Calculated properties

Q: What does r2SCAN give for a-Al$_2$O$_3$/a-SiO$_2$ interface with a nearby oxygen vacancy (6.1 Å into the amorphous SiO2 from interface 1, total charge 0, reaction: among the atoms of Si-Si + HF, a step that breaks F-H and forms Si-H and Si-F) (remark: one path at one site in one model; may include a change elsewhere in the stack; not checked against measurements)?
A: The E$_{FS}$ − E(site⁰) − E(HF, gas) is -4.43 eV.

Task: estimate the RPBE result for an O vacancy in the interfacial region of orthorhombic Hf$_{0.5}$Zr$_{0.5}$O$_2$(100) on amorphous SiO$_2$ (1.8 Å into the amorphous SiO2 from interface 1, total charge 0, reaction: Si-Si + HF → Si-F + H-Si) (remark: one path at one site in one model; an end point may not be fully relaxed; may include a change elsewhere in the stack; the path dips below its end; the products have a lower arrangement; not checked against measurements).
Answer: E$_{FS}$ − E(site⁰) − E(HF, gas) 0.66 eV